Q: What does r2SCAN + transition-state theory give for H at an interstitial site in amorphous In-Ga-Zn oxide (In:Ga:Zn = 5:1:6 at. ratio) (simulation cell of 162 atoms, sample ID 4) (remark: a learned potential made the glass; the activation energy is too high, to judge by measurements)?
A: The activation energy of the defect's diffusivity (charge +1, 100 to 400 °C) is 0.94 eV and the log10 of the diffusivity's Arrhenius prefactor in cm²/s (charge +1, 100 to 400 °C) is -1.5.

Task: estimate the ωB97M-V/SMD//B3LYP-D4 with 12 explicit outer waters result for aqueous [Ag(H2O)4]⁺ (tetrahedral, singlet).
Answer: total intrinsic atomic orbital charge on the outer waters 0.33 e